r²SCAN+rVV10 run on Pca2_1 Hf0.5Zr0.5O2 (001) slab in vacuum (6 cation layers), polar axis c, Hf and Zr in alternate planes, 1×2 cell, with 2 × (OH⁻ added on the positive face and H⁺ added on the negative face), doped with 1 Ce for Hf per 53 Å² cell, dopants in the outermost cation layer at the polarization's positive face (remark: not checked against measurements) finished: mean effective coordination number (ECoN) of Ce = 4.6, mean cerium bond length ⟨d⟩ = 2.202 Å, average Bader charge of Ce = 2.35 e, avg. bond-vector change (far from dopants) = 0.01 Å